We ran DFT-PBEsol on the neutral Zn vacancy (V<sub>Zn</sub>) in SrAg<sub>2</sub>Zn in R-3m (vs. pure elements, 32 atoms/cell) (remark: doubtful) and found that its defect formation enthalpy ΔH<sub>f</sub> is 1.16 eV. We ran DFT-r2SCAN on a (110) slab of TaPd in P4/mmm (5.9 Å thick layer) and found that its specific surface energy is 2.44 J m⁻². We ran HISS on Nb<sub>3</sub>Ir in Pm-3n and found that its density of states within about 0.4 eV of the Fermi energy is 0.394 states/eV per atom. When a Cu substitutional on Ca (Cu<sub>Ca</sub>) in perovskite CaTiO<sub>3</sub> in Pnma (1/8 substitution) is calculated with r2SCANh, the calculated ε(lowest unoccupied) − ε(highest occupied) is 2.483 eV, the total spin magnetic moment of the cell is 1 μ_B and the largest atomic spin magnetic moment is 0.726 μ_B. We ran B1WC on RbBr<sub>4</sub> in P1 and found that its calculated widest gap in the density of states around E<sub>F</sub> is 3.064 eV and its calculated ε(lowest unoccupied) − ε(highest occupied) is 3.064 eV. We ran DFT-r2SCAN on Y<sub>4</sub>ScS<sub>4</sub> in I4/m and found that its density of states within about 0.2 eV of the Fermi energy is 0.616 states/eV per atom. We ran r2SCAN+D3(BJ)-ATM on a Ba substitutional on Lu (Ba<sub>Lu</sub>) in LuF<sub>3</sub> in Pm-3m (1/8 substitution) (remark: doubtful) and found that its total spin magnetic moment of the cell is 0.986 μ_B. We ran DFT-PBEsol on a (101) slab of Ta<sub>4</sub>WMn<sub>5</sub> in P4/mmm (11.8 Å thick layer) and found that its calculated band gap is 0.00 eV.